{"formula": "V_N at a (21-30) 180° domain wall in wurtzite AlN", "case": "kinked IDB* (one kink per 2½ cells) advancing by kink motion, +4% biaxial strain in the plane normal to the polar axis, defect charge +1, wall area per defect 83 Å²", "xc": "PBEsol on r²SCAN+rVV10 geometries", "remark": "not checked against measurements", "barrier for the same area of wall without the defect [eV]": 0.581}
{"formula": "Er_Li defect at the (11-20) 180° domain wall in R3c LiNbO3", "case": "Y wall, defect charged +2, at (0.25, 0.25, 0.25) of the rhombohedral cell of the unpolarized parent, 82 Å² of wall for each defect", "xc": "PBEsol on r²SCAN+rVV10 geometries", "remark": "not checked against measurements", "barrier for the same area of wall without the defect [eV]": 0.172}
{"formula": "Ta dopant on the Hf site at the 180° (100) domain wall in orthorhombic Pca2_1 HfO2", "case": "defect at (0, 0, 0) of the nonpolar prototype cell, charge state +1, one per 51 Å² of a wall that preserves the tetragonal pattern and polar-layer registry and moves with each O staying in its cation tetrahedron", "xc": "LDA on r²SCAN+rVV10 geometries", "remark": "not checked against measurements; depends on the cell's width", "barrier for the same area of wall without the defect [eV]": 0.316}
{"formula": "Sc substituting for Al paired with O substituting for N at the 180° domain wall on (10-10) in wurtzite AlN", "case": "IDB*-type inversion domain wall (zigzag), defect in the +1 charge state at (0.333, 0.667, 0) and (-0.333, 0.333, 0) of the non-polar reference cell, areal defect density 1/185 Å⁻², flat-wall migration", "xc": "r²SCAN+rVV10", "remark": "not checked against measurements", "barrier for the same area of wall without the defect [eV]": 6.034}
{"formula": "Y dopant on the Hf site at the 180° (010) domain wall in orthorhombic Pca2_1 HfO2", "case": "tetragonal order reversed and polar layers in registry across the DW (local Pbca structure), defect charge -1, site (0, 0, 0) of the nonpolar reference cell, 1 defect/53 Å² of DW, DW propagation by O displacement across the cation plane", "xc": "r²SCAN+rVV10", "remark": "not checked against measurements", "barrier for the same area of wall without the defect [eV]": 0.826}
{"formula": "Y substituting for Al paired with O substituting for N at the 180° domain wall on (11-20) in wurtzite AlN", "case": "armchair polarity inversion boundary, defect pair with q = +1 at (0.333, 0.667, 0) and (-0.333, 0.333, 0) in nonpolar parent coordinates, areal pair density 1/(107 Å²), migrating boundary held planar", "xc": "r²SCAN on r²SCAN+rVV10 geometries", "remark": "not checked against measurements", "barrier for the same area of wall without the defect [eV]": 2.048}
{"formula": "Sn replacing Ti at the 180° (100) DW in tetragonal-phase BaTiO3", "case": "pseudomorphic to SrTiO3, q = 0, defect coordinates (0.5, 0.5, 0.5) referred to the non-polar parent structure, defect coverage of one per 65 Å² of wall, planar wall displacement", "xc": "PBEsol on r²SCAN+rVV10 geometries", "remark": "not checked against measurements", "barrier for the same area of wall without the defect [eV]": 0.307}
{"formula": "La in place of Hf paired with a vacancy of O at the 180° domain wall on (010) in polar orthorhombic (Pca21) Hf0.5Zr0.5O2", "case": "with the tetragonal pattern reversed and the polar layers in register, which is locally Pbca, cations ordered in planes that alternate along c, charge +1, defect at (0, 0, 0) and (0.25, -0.25, 0.25) of the non-polar parent's cell, 3-fold O site, one defect per 53 Å² of wall, wall moving with oxygen crossing the cation plane", "xc": "PBEsol on r²SCAN+rVV10 geometries", "remark": "not checked against measurements", "barrier for the same area of wall without the defect [eV]": 0.729}
{"formula": "substitutional Y on the Hf site with a paired O vacancy at the 180° domain boundary on the (100) plane in polar Pca2₁ Hf0.5Zr0.5O2", "case": "wall migration path with O inside its original cation tetrahedron, cation layers stacked alternately along c, same tetragonal pattern and aligned polar layers across the wall, defect (q = +1) on nonpolar parent sites (0, 0, 0) and (0.25, -0.25, -0.25), O site of coordination number 3, one defect for every 51 Å² of wall", "xc": "PBEsol on r²SCAN+rVV10 geometries", "remark": "not checked against measurements; depends on the cell's width", "barrier for the same area of wall without the defect [eV]": 0.294}
{"formula": "proton bound to oxygen at the 180-degree domain wall on (100) in polar orthorhombic (Pca21) HfO2", "case": "tetragonal mode preserved across the wall, polar layers in registry, charge state +1, defect at (0.25, 0.25, 0.25) in the nonpolar parent cell, 4-fold coordinated O site, one defect per 51 Å² of wall, wall motion with O remaining inside its cation tetrahedron", "xc": "LDA on r²SCAN+rVV10 geometries", "remark": "not checked against measurements; depends on the cell's width", "barrier for the same area of wall without the defect [eV]": 0.316}
{"formula": "substitutional Al on the Hf site with a paired O vacancy at the 180° domain boundary on the (100) plane in polar Pca2₁ Hf0.5Zr0.5O2", "case": "wall migration path with O inside its original cation tetrahedron, cation layers stacked alternately along c, same tetragonal pattern and aligned polar layers across the wall, defect (q = +1) on nonpolar parent sites (0, 0, 0) and (0.25, -0.25, 0.25), O site of coordination number 3, one defect for every 51 Å² of wall", "xc": "LDA on r²SCAN+rVV10 geometries", "remark": "not checked against measurements; depends on the cell's width", "barrier for the same area of wall without the defect [eV]": 0.293}
{"formula": "substitutional La on the Zr site with a paired O vacancy at the 180° domain boundary on the (100) plane in polar Pca2₁ ZrO2", "case": "with the tetragonal pattern reversed and the polar layers in register, charge +1, defect at (0, 0, 0) and (0.25, -0.25, -0.25) of the non-polar parent's cell, 3-fold O site, one defect per 51 Å² of wall, wall moving with oxygen crossing the cation plane", "xc": "PBEsol on r²SCAN+rVV10 geometries", "remark": "not checked against measurements", "barrier for the same area of wall without the defect [eV]": 0.086}
{"formula": "Si dopant on the Hf site at the 180° (010) domain wall in orthorhombic Pca2_1 HfO2", "case": "with the tetragonal pattern reversed and the polar layers in register, which is locally Pbca, at +1% biaxial strain across the polar axis, charge 0, defect at (0, 0, 0) of the non-polar parent's cell, one defect per 53 Å² of wall, wall moving with oxygen crossing the cation plane", "xc": "PBEsol on r²SCAN+rVV10 geometries", "remark": "not checked against measurements", "barrier for the same area of wall without the defect [eV]": 0.836}
{"formula": "substitutional Al on the Zn site at the 180° domain wall lying in the (10-10) plane of wurtzite ZnO", "case": "inversion boundary IDB* with zigzag structure, defect with q = +1, periodic wall area 101 Å² per defect, wall moved without bending", "xc": "LDA on r²SCAN+rVV10 geometries", "remark": "not checked against measurements", "barrier for the same area of wall without the defect [eV]": 1.590}
{"formula": "Y in place of Zr at the 180° domain wall on (100) in polar orthorhombic (Pca21) ZrO2", "case": "with the tetragonal pattern kept and the polar layers in register, charge -1, defect at (0, 0, 0) of the non-polar parent's cell, one defect per 51 Å² of wall, wall moving with oxygen staying in its cation tetrahedron", "xc": "HSE06 on r²SCAN+rVV10 geometries", "remark": "not checked against measurements; depends on the cell's width", "barrier for the same area of wall without the defect [eV]": 0.210}
{"formula": "a vacancy of O at the 180° domain wall on (010) in polar orthorhombic (Pca21) Hf0.5Zr0.5O2", "case": "with the tetragonal pattern reversed and the polar layers in register, which is locally Pbca, cations ordered in planes that alternate along c, charge +2, defect at (0.25, 0.75, 0.25) of the non-polar parent's cell, 3-fold O site, one defect per 53 Å² of wall, wall moving with oxygen crossing the cation plane", "xc": "LDA on r²SCAN+rVV10 geometries", "remark": "not checked against measurements", "barrier for the same area of wall without the defect [eV]": 0.766}
{"formula": "substitutional Li on the Zn site at the 180° domain wall lying in the (10-10) plane of wurtzite ZnO", "case": "inversion boundary IDB* with zigzag structure, defect with q = -1, periodic wall area 101 Å² per defect, wall moved without bending", "xc": "r²SCAN+rVV10", "remark": "not checked against measurements", "barrier for the same area of wall without the defect [eV]": 1.500}
{"formula": "Ce substituting for Hf at a (011)-oriented head-to-tail 90° domain wall in ferroelectric orthorhombic HfO2 (Pca21)", "case": "twin law (a,c,b) exchanging the b and c axes, defect in the 0 charge state at (0, 0, 0) of the nonpolar parent structure, one every 74 Å² of wall, wall migration path keeping each O in its own cation tetrahedron", "xc": "r²SCAN+rVV10", "remark": "not checked against measurements", "barrier for the same area of wall without the defect [eV]": 0.069}
{"formula": "substitutional O on the N site at the 180° domain wall lying in the (21-30) plane of wurtzite AlN", "case": "IDB* with kinks 2.5 u.c. apart, migration step = shift of the existing kinks, q = +1, A_wall = 123 Å² per defect", "xc": "PBEsol on r²SCAN+rVV10 geometries", "remark": "not checked against measurements", "barrier for the same area of wall without the defect [eV]": 1.397}
{"formula": "N dopant on the O site at the 180° (010) domain wall in orthorhombic Pca2_1 HfO2", "case": "with the tetragonal pattern reversed and the polar layers in register, which is locally Pbca, charge -1, defect at (0.25, 0.25, 0.25) of the non-polar parent's cell, 4-fold O site, one defect per 53 Å² of wall, wall moving with oxygen staying in its cation tetrahedron", "xc": "HSE06 on r²SCAN+rVV10 geometries", "remark": "not checked against measurements", "barrier for the same area of wall without the defect [eV]": 1.934}
{"formula": "Na replacing Ba at the 180° (100) DW in tetragonal-phase BaTiO3", "case": "pseudomorphic to SrTiO3, q = -1, defect coordinates (0, 0, 0) referred to the non-polar parent structure, defect coverage of one per 65 Å² of wall, planar wall displacement", "xc": "LDA on r²SCAN+rVV10 geometries", "remark": "not checked against measurements; may not be converged with the cell's length", "barrier for the same area of wall without the defect [eV]": 0.350}
{"formula": "substitutional La on the Hf site with a paired O vacancy at the 180° domain boundary on the (010) plane in polar Pca2₁ HfO2", "case": "Pbca-type DW (tetragonal-mode reversal, no polar-layer shift), charge state +1, complex at (0, 0, 0) and (0.25, -0.25, 0.25) of the nonpolar parent, 3-coordinate O site, 53 Å² of DW per complex, DW migration with O crossing the cation plane", "xc": "PBEsol on r²SCAN+rVV10 geometries", "remark": "not checked against measurements", "barrier for the same area of wall without the defect [eV]": 0.806}
{"formula": "Gd dopant on the Hf site at the 180° (010) domain wall in orthorhombic Pca2_1 HfO2", "case": "defect at (0, 0, 0) of the nonpolar prototype cell, charge state -1, one per 53 Å² of a wall that preserves the tetragonal pattern and polar-layer registry and moves with each O staying in its cation tetrahedron", "xc": "LDA on r²SCAN+rVV10 geometries", "remark": "not checked against measurements", "barrier for the same area of wall without the defect [eV]": 0.191}
{"formula": "Al dopant on the Hf site at the 180° (100) domain wall in orthorhombic Pca2_1 HfO2", "case": "defect at (0, 0, 0) of the nonpolar prototype cell, charge state -1, one per 51 Å² of a wall that preserves the tetragonal pattern and polar-layer registry and moves with each O staying in its cation tetrahedron", "xc": "LDA on r²SCAN+rVV10 geometries", "remark": "not checked against measurements; depends on the cell's width", "barrier for the same area of wall without the defect [eV]": 0.316}